According to r²SCAN+rVV10, the reaction SiHCl3(g) → SiCl3* + H* (dissociative adsorption; SiCl3 goes to the Ge rest atom and H to the Ge adatom) at an adatom and the nearest rest atom (bare Ge and bare Ge) on clean Ge(111)-2×2 adatom surface (in-plane supercell area 1.66 nm²) (remark: not checked against measurements) has a ΔE_ads before reaction (negative if bound) of -0.41 eV, a reaction energy with the separated reactants as the zero of energy, to the product of -0.32 eV and an E(product, best site found) − E(separated reactants) of -0.96 eV.
At the r²SCAN+rVV10 level, one B adatom on a bare (010)-oriented NiSi surface (Pnma cell with its shortest axis along b) (remark: it lies within the top layers, so is no ordinary adatom; probably depends on the cell's size; the thin slab distorts; the surface is metastable, as it has a lower form) shows a closest Si separation at the energetically most favourable adsorption site of 2.00 Å, a vertical adatom height in the most favourable adsorption site, referenced to the clean surface's outermost atom of -0.29 Å, a Bader charge at the most stable site of -0.78 e and an adatom local spin magnetic moment, magnitude, by Hirshfeld analysis at the energetically most favourable site of 0.00 μB.